DFT results

Formula; System; Theory; Remark; Result
a-SnO2; one H2 molecule, at one cell's bottleneck, in a ring of 4 Sn and 4 O atoms, centred 1.82 Å from the nearest atom of the undisturbed glass, closest contact H to O 1.87 Å; PBE0-D3(BJ) on r²SCAN+rVV10 geometries; "not checked against measurements; a learned potential made the glass; bonds of the glass change; for the intact gas, which may also react with the glass"; "barrier to permeation (highest point of the easiest path through the glass, relative to the free gas) 1.93 eV; barrier to diffusion (highest point of the easiest path through the glass, relative to the lowest site) 1.71 eV"
a-Y2Si2O7; one H2O molecule; r²SCAN on r²SCAN+rVV10 geometries; "not checked against measurements; a learned potential made the glass; for the intact gas, which may also react with the glass; in some cells the gas reacts beyond the saddle, or a lower path may be missing, or what the saddle joins is unconfirmed, or the barrier is only a lower bound for its path, or one of the path's saddles is unconfirmed, so the barrier may be too low, or the top is approximate, as no saddle converged"; "barrier to permeation (highest point of the easiest path through the glass, relative to the free gas, median over 5 cells) 1.46 eV; barrier to diffusion (highest point of the easiest path through the glass, relative to the lowest site, median over 5 cells) 2.34 eV"